Compound  Symmetry  Case  Theory  Result
tetragonal ZnMgK2F6  I4/mmm, tetragonal  Na_K center, 1 of 6 replaced  DFT-PBE  cell length a 5.764 angstrom; cell parameter along the c axis 8.146 angstrom; average distance from the dopant site to its 12 nearest neighbors 2.855 angstrom; volume change per atom -1.030 %
trigonal GaBPAs  P3m1, trigonal  Ga_i^{×} center, 36-atom supercell  AM05  D(E) averaged from about 0.4 eV below to about 0.4 eV above E_F 0.120 states/eV per atom